DFT results

Within PBEsol on HSE06 geometries, hafnium-site indium (InHf) in ferroelectric orthorhombic HfO2 (charge -2, spin 1/2, about C1 symmetry, nucleus: O with 3 Hf at 2.09 to 2.20 Å and 1 In at 2.41 Å, 2.41 Å from the atom with the most spin) (remark: this charge is never the stable one; the electron may be partly the host's own) is found to have a ¹⁷O hyperfine coupling (A_xx + A_yy + A_zz)/3 of -35.9 MHz, an anisotropic part b of the ¹⁷O hyperfine interaction (A∥ = a_iso + 2b) of -2.72 MHz, a nuclear quadrupole coupling constant of ¹⁷O of -1.01 MHz and an atomic spin population (Voronoi partitioning) of 0.034 electrons.
Within DD-PBE0 on HSE06 geometries, the gallium-vacancy pair (GaZr–VO) in monoclinic ZrO2 (charge 0, spin 1/2, on the O site with 3 Zr at a mean 2.09 Å, about C1 symmetry, nucleus: O with 3 Zr at 2.06 to 2.17 Å, 4.58 Å from the atom with the most spin) (remark: this charge is never the stable one) is found to have a ¹⁷O hyperfine coupling (A_xx + A_yy + A_zz)/3 of -11.5 MHz, an anisotropic part b of the ¹⁷O hyperfine interaction (A∥ = a_iso + 2b) of -4.94 MHz, a nuclear quadrupole coupling constant of ¹⁷O of 1.67 MHz and an atomic spin population (Voronoi partitioning) of 0.056 electrons.
Within DD-PBE0 on HSE06 geometries, gallium-site vanadium in β-Ga2O3 in C2/m, monoclinic (charge 0, spin 1, on the Ga site with 6 O at a mean 2.00 Å, about Cs symmetry, nucleus: O with 2 Ga at 1.84 Å and 1 V at 1.95 Å, 1.95 Å from the atom with the most spin) is found to have a ¹⁷O hyperfine coupling (A_xx + A_yy + A_zz)/3 of 3.93 MHz, an anisotropic part b of the ¹⁷O hyperfine interaction (A∥ = a_iso + 2b) of 1.42 MHz, a nuclear quadrupole coupling constant of ¹⁷O of 4.96 MHz and an atomic spin population (Voronoi partitioning) of 0.008 electrons.
Titanium-site palladium (PdTi) in tetragonal SrTiO3 in I4/mcm, tetragonal (charge -2, spin 1, about Ci symmetry, nucleus: O with 1 Ti at 1.80 Å, 1 Pd at 2.12 Å and 4 Sr at 2.64 to 2.89 Å, 2.12 Å from the atom with the most spin, mean of 6 alike) was studied in PBEsol on HSE06 geometries (remark: some of the distortion may be the host's own), where its ¹⁷O hyperfine coupling (A_xx + A_yy + A_zz)/3 equals -40.0 MHz, its anisotropic part b of the ¹⁷O hyperfine interaction (A∥ = a_iso + 2b) equals -7.49 MHz, its nuclear quadrupole coupling constant of ¹⁷O equals -2.06 MHz and its atomic spin population (Voronoi partitioning) equals 0.095 electrons.
Within PBEsol on HSE06 geometries, Zn on Al's site next to a vacancy of O in α-Al2O3 in R-3c (charge +2, spin 1/2, about C1 symmetry, nucleus: O with 4 Al at 1.86 to 1.98 Å, 2.69 Å from the atom with the most spin, mean of 2 alike) is found to have a ¹⁷O hyperfine coupling (A_xx + A_yy + A_zz)/3 of -2.15 MHz, an anisotropic part b of the ¹⁷O hyperfine interaction (A∥ = a_iso + 2b) of -5.39 MHz, a nuclear quadrupole coupling constant of ¹⁷O of 1.61 MHz and an atomic spin population (Voronoi partitioning) of 0.034 electrons.
A vacancy of O next to a vacancy of Y in cubic Y2O3 in Ia-3 (charge -2, spin 1/2, on the Y site with 6 O at a mean 2.28 Å, about C1 symmetry, nucleus: O with 4 Y at 2.25 to 2.30 Å, 6.26 Å from the atom with the most spin) was studied in DD-PBE0 on HSE06 geometries, where its ¹⁷O hyperfine coupling (A_xx + A_yy + A_zz)/3 equals -9.79 MHz, its anisotropic part b of the ¹⁷O hyperfine interaction (A∥ = a_iso + 2b) equals -1.60 MHz, its nuclear quadrupole coupling constant of ¹⁷O equals -0.82 MHz and its atomic spin population (Voronoi partitioning) equals 0.011 electrons.
Within hybrid DFT (HSE06), hafnium-site manganese (MnHf) in HfZrO4 in Pc, monoclinic (polar orthorhombic phase, Hf and Zr in alternate (001) planes, charge -2, spin 5/2, about C1 symmetry, nucleus: O with 1 Zr at 2.04 Å, 1 Hf at 2.06 Å and 1 Mn at 2.09 Å, 2.09 Å from the atom with the most spin) is found to have a ¹⁷O hyperfine coupling (A_xx + A_yy + A_zz)/3 of -6.38 MHz, an anisotropic part b of the ¹⁷O hyperfine interaction (A∥ = a_iso + 2b) of -0.88 MHz, a nuclear quadrupole coupling constant of ¹⁷O of 1.31 MHz, an asymmetry parameter η of 0.65, an atomic spin population (Voronoi partitioning) of 0.048 electrons and an integrated s spin density inside the atomic PAW sphere of 0.003 electrons.
Within hybrid DFT (HSE06), zinc-site iridium (IrZn) in ZnO (charge +2, spin 1/2, about Cs symmetry, nucleus: O with 1 Ir at 1.94 Å and 3 Zn at 2.01 to 2.10 Å, 1.94 Å from the atom with the most spin, mean of 2 alike) (remark: sensitive to the k-mesh) is found to have a ¹⁷O hyperfine coupling (A_xx + A_yy + A_zz)/3 of -27.1 MHz, an anisotropic part b of the ¹⁷O hyperfine interaction (A∥ = a_iso + 2b) of -20.1 MHz, a nuclear quadrupole coupling constant of ¹⁷O of -6.55 MHz, an asymmetry parameter η of 0.65, an atomic spin population (Voronoi partitioning) of 0.108 electrons and an integrated s spin density inside the atomic PAW sphere of 0.004 electrons.
F on O's site next to a vacancy of O in hexagonal La2O3 in P-3m1 (charge -2, spin 3/2, on the O site with 6 La at a mean 2.73 Å and the O site with 4 La at a mean 2.39 Å, about Cs symmetry, nucleus: O with 4 La at 2.35 to 2.46 Å, 5.98 Å from the atom with the most spin) was studied in hybrid DFT (HSE06) (remark: the ground state is unsure), where its ¹⁷O hyperfine coupling (A_xx + A_yy + A_zz)/3 equals -2.63 MHz, its anisotropic part b of the ¹⁷O hyperfine interaction (A∥ = a_iso + 2b) equals -0.26 MHz, its nuclear quadrupole coupling constant of ¹⁷O equals -0.43 MHz, its asymmetry parameter η equals 0.61, its atomic spin population (Voronoi partitioning) equals 0.008 electrons and its integrated s spin density inside the atomic PAW sphere equals 0.001 electrons.
Within hybrid DFT (HSE06), Ga on Sn's site next to Zn on Sn's site in rutile SnO2 in P42/mnm (charge -2, spin 1/2, about Cs symmetry, nucleus: O with 1 Ga at 2.09 Å, 1 Sn at 2.14 Å and 1 Zn at 2.29 Å, with the most spin) is found to have a ¹⁷O hyperfine coupling (A_xx + A_yy + A_zz)/3 of -50.9 MHz, an anisotropic part b of the ¹⁷O hyperfine interaction (A∥ = a_iso + 2b) of -135 MHz, a nuclear quadrupole coupling constant of ¹⁷O of -14.3 MHz, an asymmetry parameter η of 0.38, an atomic spin population (Voronoi partitioning) of 0.937 electrons and an integrated s spin density inside the atomic PAW sphere of 0.013 electrons.
Cd on Si's site in α-quartz SiO2 in P3221 (charge +1, spin 3/2, about C1 symmetry, nucleus: O with 1 Si at 1.67 Å and 1 Cd at 2.36 Å, 2.78 Å from the atom with the most spin, mean of 2 alike) was studied in DD-PBE0 on HSE06 geometries (remark: a lower, rearranged state exists), where its ¹⁷O hyperfine coupling (A_xx + A_yy + A_zz)/3 equals -20.2 MHz, its anisotropic part b of the ¹⁷O hyperfine interaction (A∥ = a_iso + 2b) equals -45.5 MHz, its nuclear quadrupole coupling constant of ¹⁷O equals -15.3 MHz and its atomic spin population (Voronoi partitioning) equals 0.922 electrons.
The nitrogen-nitrogen pair (NO–NO) in InGaZnO4 in P2/m, monoclinic (Ga and Zn ordered in rows, charge +2, spin 1, on the O site with 2 Ga and 2 Zn at a mean 1.99 Å and the O site with 3 In and 1 Zn at a mean 2.12 Å, about C1 symmetry, nucleus: O with 2 Ga at 1.85 to 2.13 Å and 2 Zn at 2.03 to 2.04 Å, 4.04 Å from the atom with the most spin) was studied in hybrid DFT (HSE06) (remark: the ground state is unsure), where its ¹⁷O hyperfine coupling (A_xx + A_yy + A_zz)/3 equals -3.52 MHz, its anisotropic part b of the ¹⁷O hyperfine interaction (A∥ = a_iso + 2b) equals -0.90 MHz, its nuclear quadrupole coupling constant of ¹⁷O equals -2.78 MHz, its asymmetry parameter η equals 0.24, its atomic spin population (Voronoi partitioning) equals 0.013 electrons and its integrated s spin density inside the atomic PAW sphere equals 0.001 electrons.
Within PBEsol on HSE06 geometries, titanium-site manganese (MnTi) in rutile TiO2 in P42/mnm, tetragonal (charge 0, spin 3/2, about D2h symmetry, nucleus: O with 1 Mn at 1.90 Å and 2 Ti at 1.93 to 2.00 Å, 1.9 Å from the atom with the most spin, mean of 4 alike) is found to have a ¹⁷O hyperfine coupling (A_xx + A_yy + A_zz)/3 of 0.33 MHz, an anisotropic part b of the ¹⁷O hyperfine interaction (A∥ = a_iso + 2b) of 2.86 MHz, a nuclear quadrupole coupling constant of ¹⁷O of -3.40 MHz and an atomic spin population (Voronoi partitioning) of 0.043 electrons.
Within r2SCAN on HSE06 geometries, Si on Hf's site next to interstitial H in HfSiO4 in I41/amd (charge 0, spin 1/2, about C1 symmetry, nucleus: O with 1 Si at 1.61 Å and 1 Hf at 2.15 Å, 2.54 Å from the atom with the most spin) (remark: this charge is never the stable one; in a test radical the isotropic part was over 25% off the all-electron value) is found to have a ¹⁷O hyperfine coupling (A_xx + A_yy + A_zz)/3 of -83.2 MHz and an anisotropic part b of the ¹⁷O hyperfine interaction (A∥ = a_iso + 2b) of -7.90 MHz.
The fluorine-nitrogen pair (FO–NO) in zircon-type ZrSiO4 (charge -1, spin 1/2, about Cs symmetry, nucleus: O with 1 Si at 1.61 Å and 2 Zr at 2.15 to 2.18 Å, 2.15 Å from the atom with the most spin) was studied in DD-PBE0 on HSE06 geometries (remark: this charge is never the stable one), where its ¹⁷O hyperfine coupling (A_xx + A_yy + A_zz)/3 equals 6.46 MHz, its anisotropic part b of the ¹⁷O hyperfine interaction (A∥ = a_iso + 2b) equals -2.34 MHz and its atomic spin population (Voronoi partitioning) equals 0.045 electrons.
The titanium-vacancy pair (TiMg–VO) in MgO (charge +1, spin 1/2, about C2v symmetry, nucleus: O with 6 Mg at 2.07 to 2.11 Å, 4.67 Å from the atom with the most spin, mean of 2 alike) was studied in DD-PBE0 on HSE06 geometries, where its ¹⁷O hyperfine coupling (A_xx + A_yy + A_zz)/3 equals 2.47 MHz, its anisotropic part b of the ¹⁷O hyperfine interaction (A∥ = a_iso + 2b) equals 0.22 MHz, its nuclear quadrupole coupling constant of ¹⁷O equals -0.27 MHz and its atomic spin population (Voronoi partitioning) equals -0.002 electrons.